Within DFT-PBEsol, ordered Hf$_{0.25}$Ti$_{0.75}$O$_2$ (Immm, no. 71) (remark: doubtful: the cell and its end members may not have kept one structure) is found to have a TiO$_2$–HfO$_2$ mixing energy (P42/mnm endmembers as reference) of 17.01 meV per atom.